First-principles data

scandium indium gallium oxide (ScInGa₂O₆) in R3 by r2SCAN (remark: doubtful) → directional harmonic mean hole mass ⟨1/mh*⟩⁻¹ 1.925 m_0
W in Im-3m, (110) surface, 13.5 Å film by PET-MAD-S 1.6 (machine-learned potential) → γ_surf 3.51 J m-2 [experimental value: W (Im-3m): mean surface energy 3 J/m²]
ordered Sb₂S₀.₅Te₂.₅ in P1, point defect Br_Te (site 3 of 5), 1 out of 15 by LDA (remark: doubtful) → substitution energy E_sub -0.57 eV
CrBr3 in R-3, sheet, 1 layer by vdW-DF2 → cleavage energy Ecl 0.28 J m-2
scandium aluminum indium nitride (Sc₄AlInN₆) in C2, point defect Si_N (site 1 of 3), 1 out of 24 by B3LYP → calculated electronic gap between occupied and empty levels 1.179 eV, total magnetic moment per cell 1 μ_B, maximum local spin moment 0.203 μ_B
Ti4NbN5 in Immm by PBEsol → cell volume per atom 9.6 Å^3/atom
bcc Ta (001) surface, 16.4 Å thick film by PBEsol → work function Φ 3.92 eV [experimental value: work function 4.15 eV (single crystal, (001) face)]
Hf₄CN₃ in Pm-3m by r2SCAN → density of states N(E) averaged over approximately EF ± 0.4 eV 0.252 states/eV per atom
zirconium tin molybdenum telluride (Zr₂SnMoTe₈) in P2/m by rVV10 (remark: not the ground state) → density of states N(E) averaged over approximately EF ± 0.4 eV 0.541 states/eV per atom, electron spin polarization in an energy window around EF 14.46 %, maximum local spin moment 0.729 μ_B
corundum V₂O₃ (0001) surface in R-3c, 9.5 Å thick film by PBEsol+U (remark: doubtful: it includes the strain energy of another functional's geometry) → γ_surf 2.51 J m-2
copper chromium oxide (CuCrO₂) in C2/m, point defect Mn_Cr, 1 out of 8 by PBEsol → total magnetic moment per cell 1 μ_B, maximum local spin moment 3.557 μ_B
yttrium tantalum niobium oxide (Y₂TaNbO₈) in C2 by WC → calculated widest gap in the density of states around EF 3.664 eV, calculated electronic gap between occupied and empty levels 3.664 eV
WMoSeTe₂S in P3m1 by LDA (remark: doubtful: it includes the strain energy of another functional's geometry) → ΔE_mix vs. P3m1 WMoSeTe₃ and P3m1 WMoSeS₃ 36.20 meV per atom
zincblende InAs, neutral point defect Cuᵢ, 32-atom simulation cell by PBE → largest displacement of a host atom 0.097 Å
Sb₄S₃SeTe₂, neutral point defect Vac_Te (6-fold site) in a sheet, 20-atom cell, chemical potentials of the pure elements by PBEsol → energy of formation 1.37 eV
tetragonal ZrOS in P4/nmm, (100) surface, 14.4 Å film by r²SCAN+D3(BJ) → γ_surf 1.25 J m-2
aluminum phosphide (AlP) in R-3m, (0001) surface plane, 13.2 Å thick film by PBE → γ_surf 1.43 J m-2
ordered In₀.₅Al₀.₅N in P3m1, neutral point defect Nᵢ, 36-atom simulation cell by PBEsol → total magnetic moment per cell 1 μ_B, maximum local spin moment 0.278 μ_B
ordered Sn₀.₅Ge₀.₅S, free-standing 2D crystal by rev-vdW-DF2 → ⟨dNN⟩ 2.500 Å, separation of the outermost nuclei along the surface normal 8.264 Å, unit cell dimension a 3.862 Å, lattice parameter b 4.314 Å, mean S–neighbor distance (3 nearest neighbors) 2.573 Å
magnesium tin nitride (MgSnN₂) in P3m1, point defect O_N (next to 1 Mg and 3 Sn), 12.5% O doping by PBE+D3(BJ) → calculated electronic gap between occupied and empty levels 0.000 eV
CdCl2-type NiI₂ by LDA (VWN) (remark: not the ground state) → magnetization M 0.62 μB/atom
scandium aluminum nitride (Sc₅AlN₆) in C2/m, (100) surface plane, 9.4 Å thick film by PBE → EA 2.61 eV
ZnAl₂O₄ spinel, neutral point defect Hᵢ, 28-atom simulation cell by PBE → total magnetic moment per cell 1 μ_B, maximum local spin moment 0.283 μ_B
iron lead tantalum oxide (FePb₂TaO₆) in Fm-3m, point defect Zr_Fe, 1 out of 4 by WC (remark: doubtful: it includes the strain energy of another functional's geometry) → substitution energy E_sub -6.28 eV
Hf4ZrS10, sheet by PBEsol → VBM depth below vacuum 6.31 eV
HfSn₂S₅Se in Cm, free-standing 2D crystal, number of layers: 1 by PBE+D3(BJ) → VBM depth below vacuum 6.10 eV
ordered In₀.₂₅Ga₀.₇₅N (010) surface in Cm, 6.5 Å thick film by HSE06@PBE → VBM depth below vacuum 6.42 eV
ordered Ge₁.₅Si₁.₅N₄ in P-6 by PBE0@PBE → calculated widest gap in the density of states around EF 5.552 eV, calculated electronic gap between occupied and empty levels 5.552 eV
calcium iodide (CaI₂) in Pnnm, (001) surface plane, 6.8 Å thick film by HSE06@PBE → calculated bandgap energy 4.49 eV [experimental value: bulk CaI2 (P-3m1): band gap 6.0 eV]
cobalt nickel silicide (Co₃NiSi₈) in Cmmm, neutral point defect Siᵢ, 24-atom cell, chemical potentials of the pure elements by PBEsol → energy of formation 3.17 eV
Ni3Zn2Ga in P4/mmm by PBE (remark: without LO-TO splitting) → highest Γ-point phonon frequency 237 1/cm
InTe in Fm-3m, neutral In-on-Te antisite, 32-atom cell, In-rich by PBEsol → energy of formation 0.14 eV